- La₂Au₃Ge (#25): DFT (r2SCAN) average net Bader charge per La atom 1.66 e, average net Bader charge per Au atom -0.94 e, average net Bader charge per Ge atom -0.49 e
- FrAgF₄ (#71): DFT (r2SCAN) atomic volume 19 Å³ per atom
- Cs₃RbZn₂F₉ (#164): DFT (r2SCAN) F 2p orbital occupancy per atom 5.8, occupied F 2p band center relative to the Fermi level -1.68 eV
- TmMo₆Se₈ Chevrel phase: DFT (r2SCAN) mean Bader atomic volume of thulium 16.2 Å³, mean Bader atomic volume of molybdenum 14.1 Å³, mean Bader atomic volume of selenium 25.6 Å³
- CuNb₄C₂S₄ (#156): r²SCAN+rVV10 volume-normalized absorption cross section of a small nanosphere in water (400–700 nm) 11 μm²/μm³, volume-normalized absorption cross section of a small nanosphere in water (700–1350 nm) 8.8 μm²/μm³
- Li₂AgBiI₆ (#146): r²SCAN+rVV10 formation energy from the elements -0.8 eV atom⁻¹
- BaNd₂CoS₅ (#140): DFT (r2SCAN) incompressibility 67 GPa
- Na₄CaP₂ (#166): DFT (r2SCAN) splitting of the top two valence bands 0.06 eV
- Ni₂InSbO₆ (#146): r²SCAN+U bulk-to-shear modulus ratio 2.22, longitudinal speed of sound 6.65 km s⁻¹, transverse elastic wave velocity v_t 3.52 km s⁻¹, mean sound velocity v_m 3.94 km s⁻¹, Θ_D 526 K, amorphous limit of the lattice thermal conductivity 1.5 W/(m K)
- Tb5Br8 (C2/m): r²SCAN+rVV10 C44 17.3 GPa, C55 14.5 GPa, C66 13.6 GPa, C15 5.2 GPa, C25 6.1 GPa, C35 1.0 GPa
- Ni₈Si (#139): DFT (r2SCAN) imaginary part of the interband dielectric function at 3 eV 11, imaginary part of the interband dielectric function at 5 eV 5.6
- hexagonal lithium antimonide: DFT (r2SCAN) energy above hull (E_hull) 0.0 meV atom⁻¹, energy of cohesion 2.56 eV atom⁻¹, crystallographic density D_x 3.00 g/cc, formation energy E_f calculated with spin–orbit coupling (SOC) -0.742 eV atom⁻¹ [experiment: density 2.96 g/cm³ (hexagonal, calculated from crystal structure)]